## In₃GaAl₃P₇ (R3m, rhombohedral)
DFT (r2SCAN) results
heat of formation: -0.5 eV/atom

## ZnCd7SeTe7 (Pmm2)
SevenNet-0 (machine-learned potential) results
heat of formation: -0.5 eV/atom

## NaMgBiI₆ (P312, trigonal)
DFT (LDA) results
remark: doubtful: it includes the strain energy of another functional's geometry
heat of formation: -1.2 eV/atom

## Sr2CdAuZn4 (Pm)
DFT-PBEsol results
remark: doubtful: it relaxed to a cell whose proportions differ from the given one's by over 8%
heat of formation: -0.3 eV/atom

## CaGaNO (Pca2₁, orthorhombic)
SevenNet-l3i5 (machine-learned potential) results
heat of formation: -1.6 eV/atom

## CaNi₂AlAs (I4̄m2, tetragonal)
AM05 results
remark: doubtful: it includes the strain energy of another functional's geometry
heat of formation: -0.4 eV/atom

## U₂IrC₂ (I4/mmm, tetragonal)
DFT-PBEsol results
heat of formation: -0.3 eV/atom

## Pd₂AsTe (P6̄m2, hexagonal)
BLYP results
heat of formation: -0.2 eV/atom

## ScGeSe₃ (Cmc2₁, orthorhombic)
MS-B86bl results
remark: doubtful: it includes the strain energy of another functional's geometry
heat of formation: -0.9 eV/atom

## Co6GaAl5 (Cmmm)
optPBE-vdW results
remark: doubtful: it includes the strain energy of another functional's geometry
heat of formation: -0.5 eV/atom

## ordered PbZn₃Se₂Te₁.₅S₀.₅ (Fmm2, orthorhombic)
WC results
remark: doubtful: it includes the strain energy of another functional's geometry
heat of formation: -0.4 eV/atom

## Ti₂Ni₇ (C2/m, monoclinic)
LAK results
remark: doubtful: it includes the strain energy of another functional's geometry
heat of formation: -0.2 eV/atom

## Fe3Ir4Si (I4/mmm)
DFT-PBEsol results
remark: not the ground state
heat of formation: -0.2 eV/atom

## Ag₃AuO₆ (P1, triclinic)
TM results
remark: doubtful: it includes the strain energy of another functional's geometry
heat of formation: -0.1 eV/atom

## LuScSb (I4/mmm, tetragonal)
DFT (r2SCAN) results
heat of formation: -0.9 eV/atom

## Fe₂Ga₂O₅ (P3̄m1, trigonal)
r²SCAN+rVV10 results
heat of formation: -1.7 eV/atom

## PtGeO₂ (P4/nmm, tetragonal)
vdW-DF-cx results
remark: doubtful: it includes the strain energy of another functional's geometry
heat of formation: -0.4 eV/atom

## TaPt₆Ga (P4/mmm, tetragonal)
DFT-PBEsol results
heat of formation: -0.6 eV/atom

## CeFe2Zn3 (P6/mmm)
DFT-PBEsol results
remark: doubtful
heat of formation: -0.1 eV/atom

## HfPdNi₂Si₄ (Pm, monoclinic)
hybrid DFT (HSE06) results
remark: doubtful: it includes the strain energy of another functional's geometry
heat of formation: -0.5 eV/atom

## Ti₃NbB₄ (R3̄m, rhombohedral)
PET-OMat-S (machine-learned potential) results
heat of formation: -0.4 eV/atom

## ScSiSe₃ (R3̄, rhombohedral)
SevenNet-0+D3(BJ) (machine-learned potential) results
heat of formation: -1.1 eV/atom

## Fe₃Pd (Immm, orthorhombic)
PET-OMat-S (machine-learned potential) results
heat of formation: 0.1 eV/atom

## CaTlInPbCl₆ (R3, rhombohedral)
SCAN results
remark: doubtful: it includes the strain energy of another functional's geometry
heat of formation: -1.6 eV/atom

## BaIn₄GeSi₂ (P4/mmm, tetragonal)
hybrid DFT (HSE06) results
remark: doubtful: it includes the strain energy of another functional's geometry
heat of formation: 0.0 eV/atom

## BaAuAg (C2/m)
DFT-PBEsol results
heat of formation: -0.5 eV/atom

## Ba₄Zr₄O₁₁ (Amm2, orthorhombic)
hybrid DFT (HSE06) results
remark: doubtful
heat of formation: -3.3 eV/atom

## Ti₅Co₄Pt (P4/mmm, tetragonal)
DFT-PBEsol results
heat of formation: -0.5 eV/atom

## CoMn (P3̄m1, trigonal)
DFT (LDA) results
remark: doubtful: it includes the strain energy of another functional's geometry
heat of formation: 0.2 eV/atom

## Ag8Pb (I4/mmm)
r²SCAN+rVV10 results
heat of formation: 0.0 eV/atom

## ordered Cd₀.₆Hg₀.₄S₀.₂Te₀.₈ (R3m, rhombohedral)
DFT (r2SCAN) results
heat of formation: -0.4 eV/atom

## TaCoSi (Pnma, orthorhombic)
hybrid DFT (HSE06) results
remark: doubtful: it includes the strain energy of another functional's geometry
heat of formation: -0.6 eV/atom